With r²SCAN, we obtain for a (14$\bar{5}$0)-oriented ordered In$_{1.5}$Al$_{0.5}$F$_{3}$ surface (space group R$\bar{3}$) (remark: perhaps lowered by a distortion) a surface energy γ of 0.12 J/m^2.